DFT (PBEsol) predicts that InGaAlN3 (space group Cm, monoclinic) (biaxial ε_∥ = -0.8%, (010) plane) has an energy relative to the unstrained structure of 2.016 meV atom⁻¹ and an average of the two in-plane principal stresses (tension taken as positive) of -2.969 GPa.
r2SCAN+rVV10 gives HgCN2 (space group P21/c, monoclinic) (uniaxially strained by +2.4% along [001], zero transverse strain) an energy relative to the unstrained structure of 0.961 meV atom⁻¹ and a tension-positive uniaxial stress of 0.822 GPa.
DFT (PBEsol) gives ordered In0.6Al0.4As0.2Sb0.8 (space group R3m, rhombohedral) ((0001) in-plane biaxial strain of -1.5%, no out-of-plane cell relaxation) an energy relative to the unstrained structure of 5.364 meV atom⁻¹ and an average of the two in-plane principal stresses (tension taken as positive) of -1.906 GPa.
MACE-MPA-0 (machine-learned potential) predicts that ordered Rb0.5Li0.5Br (space group Immm, orthorhombic) (uniaxial strain ε = +1.5% along [100]) has an energy relative to the unstrained structure of 0.514 meV atom⁻¹ and a tension-positive uniaxial stress of 0.328 GPa.
DFT (r2SCAN) gives In4Sb3Bi (space group P-43m, cubic) (biaxial ε_∥ = +4.5%, (001) plane) an energy relative to the unstrained structure of 23.04 meV atom⁻¹ and an average of the two in-plane principal stresses (tension taken as positive) of 2.220 GPa.
PET-MAD-S 1.6 (machine-learned potential) predicts that Li2MgCdBiSb (space group Pmm2, orthorhombic) (+5.4% shear deformation between [001] and [100]) has an energy relative to the unstrained structure of 6.811 meV atom⁻¹ and a shear stress component of 1.577 GPa.
DFT (PBEsol) gives B4PAsSb2 (space group R3m, rhombohedral) (uniaxial strain ε = +1% along [11-20]) an energy relative to the unstrained structure of 1.160 meV atom⁻¹ and a tension-positive uniaxial stress of 2.434 GPa.
PET-OMAD-S+D3(BJ) (machine-learned potential) gives Al3PSb2 (space group I-4m2, tetragonal) ((110) in-plane biaxial strain of +1%, no out-of-plane cell relaxation) an energy relative to the unstrained structure of 2.175 meV atom⁻¹ and an average of the two in-plane principal stresses (tension taken as positive) of 1.358 GPa.
SG4 gives Al3B3As4Sb2 (space group P3m1, trigonal) (biaxial ε_∥ = +1.5%, (0001) plane) (remark: doubtful: the k-mesh, or the interpolation on it, may be too coarse) an energy relative to the unstrained structure of 4.138 meV atom⁻¹ and an average of the two in-plane principal stresses (tension taken as positive) of 1.997 GPa.
DFT (PBEsol) gives KHS (space group P21/m, monoclinic) (biaxial ε_∥ = -1.2%, (001) plane) an energy relative to the unstrained structure of 0.839 meV atom⁻¹ and an average of the two in-plane principal stresses (tension taken as positive) of -0.518 GPa.
SevenNet-l3i5+D3(BJ) (machine-learned potential) predicts that SrMg2Bi2 (space group I4/mmm, tetragonal) (biaxial ε_∥ = -2%, (001) plane) has an energy relative to the unstrained structure of 4.214 meV atom⁻¹ and an average of the two in-plane principal stresses (tension taken as positive) of -1.134 GPa.
DFT (PBEsol) gives BaAg2Br8 (space group I422) (+1% uniaxial strain along [110]) an energy relative to the unstrained structure of 0.227 meV atom⁻¹ and a tension-positive uniaxial stress of 0.233 GPa.
DFT (PBEsol) predicts that ZnS (space group P63mc, hexagonal) (uniaxial strain ε = +0.5% along [1-100]) has an energy relative to the unstrained structure of 0.149 meV atom⁻¹ and a tension-positive uniaxial stress of 0.502 GPa.
LAK predicts that antiperovskite Mg3NSb (biaxial ε_∥ = +1.6%, (001) plane) has an energy relative to the unstrained structure of 3.983 meV atom⁻¹ and an average of the two in-plane principal stresses (tension taken as positive) of 2.576 GPa.
DFT (r2SCAN) gives WO3 (space group Pm-3m) (+3.6% biaxial strain in the (111) plane, other dimensions held) an energy relative to the unstrained structure of 57.49 meV atom⁻¹ and an average of the two in-plane principal stresses (tension taken as positive) of 17.34 GPa.
PET-OMat-S (machine-learned potential) predicts that CrSi2 (space group Fddd, orthorhombic) (biaxial ε_∥ = +3%, (001) plane) has an energy relative to the unstrained structure of 17.92 meV atom⁻¹ and an average of the two in-plane principal stresses (tension taken as positive) of 7.703 GPa.
mBEEF gives Ba2ScBiO6 (space group R-3, rhombohedral) ((0001) in-plane biaxial strain of +2%, no out-of-plane cell relaxation) an energy relative to the unstrained structure of 10.01 meV atom⁻¹ and an average of the two in-plane principal stresses (tension taken as positive) of 5.598 GPa.
DFT (r2SCAN) gives anatase HfO2 (uniaxial strain ε = -1% along [001]) an energy relative to the unstrained structure of 0.740 meV atom⁻¹ and a tension-positive uniaxial stress of -1.542 GPa.
PET-MAD-S 1.6 (machine-learned potential) predicts that SrLaPSe (space group R3m) (+0.8% biaxial strain in the (0001) plane) has an energy relative to the unstrained structure of 1.210 meV atom⁻¹ and an average of the two in-plane principal stresses (tension taken as positive) of 0.801 GPa.
PET-MAD-S 1.6+D3(BJ) (machine-learned potential) gives In6PSb5 (space group C222) (+2.25% shear strain between [100] and [010]) an energy relative to the unstrained structure of 1.442 meV atom⁻¹ and a shear stress component of 0.639 GPa.
DFT (LDA) predicts that WTe2 (space group R3m, rhombohedral) (biaxial ε_∥ = -1.5%, (0001) plane) has an energy relative to the unstrained structure of 5.838 meV atom⁻¹ and an average of the two in-plane principal stresses (tension taken as positive) of -2.589 GPa.
DFT (PBEsol) predicts that ordered Mg0.2Cd0.8S0.4Se0.6 (space group Imm2, orthorhombic) ((001) in-plane biaxial strain of +3%, no out-of-plane cell relaxation) has an energy relative to the unstrained structure of 16.08 meV atom⁻¹ and an average of the two in-plane principal stresses (tension taken as positive) of 3.070 GPa.
PET-OMAD-S (machine-learned potential) gives InGaTe (space group P3m1, trigonal) (uniaxially strained by +2% along [0001], zero transverse strain) an energy relative to the unstrained structure of 1.584 meV atom⁻¹ and a tension-positive uniaxial stress of 0.933 GPa.
PET-OMat-S (machine-learned potential) predicts that chalcopyrite CuAlSe2 (space group I-42d) (+2.25% uniaxial strain along [110]) has an energy relative to the unstrained structure of 2.508 meV atom⁻¹ and a tension-positive uniaxial stress of 1.585 GPa.
PET-MAD-S 1.6 (machine-learned potential) gives Hf2ZrGa3Al6 (space group Fmmm, orthorhombic) (biaxial ε_∥ = -0.8%, (001) plane) an energy relative to the unstrained structure of 1.993 meV atom⁻¹ and an average of the two in-plane principal stresses (tension taken as positive) of -2.357 GPa.
Stillinger-Weber (force field) gives ordered Zn0.2Cd0.8S0.2Se0.8 (space group Imm2, orthorhombic) (+4.5% shear deformation between [100] and [010]) an energy relative to the unstrained structure of 4.459 meV atom⁻¹ and a shear stress component of 1.217 GPa.
MS2 gives CsRbCaCl4 (space group I4mm, tetragonal) (biaxial ε_∥ = +1.2%, (001) plane) an energy relative to the unstrained structure of 1.604 meV atom⁻¹ and an average of the two in-plane principal stresses (tension taken as positive) of 0.535 GPa.
DFT (r2SCAN) predicts that ordered In0.4Al0.6P0.8Sb0.2 (space group R3m, rhombohedral) (biaxial ε_∥ = +1%, (11-20) plane) has an energy relative to the unstrained structure of 2.275 meV atom⁻¹ and an average of the two in-plane principal stresses (tension taken as positive) of 1.479 GPa.
DFT (PBEsol) gives GeS2 (space group P3121, trigonal) (biaxial ε_∥ = +1.5%, (0001) plane) an energy relative to the unstrained structure of 1.814 meV atom⁻¹ and an average of the two in-plane principal stresses (tension taken as positive) of 0.833 GPa.
DFT (PBEsol) predicts that NiAs-type MgTe (space group P63/mmc, hexagonal) (biaxial ε_∥ = +1.5%, (0001) plane) has an energy relative to the unstrained structure of 3.600 meV atom⁻¹ and an average of the two in-plane principal stresses (tension taken as positive) of 1.460 GPa.
DFT (PBEsol) gives Ruddlesden-Popper Ba2SnO4 (biaxial ε_∥ = +0.8%, (001) plane) an energy relative to the unstrained structure of 1.235 meV atom⁻¹ and an average of the two in-plane principal stresses (tension taken as positive) of 1.500 GPa.
DFT (r2SCAN) predicts that CuAgB2S4 (space group I-4, tetragonal) (biaxial ε_∥ = +2.4%, (100) plane) has an energy relative to the unstrained structure of 7.840 meV atom⁻¹ and an average of the two in-plane principal stresses (tension taken as positive) of 3.406 GPa.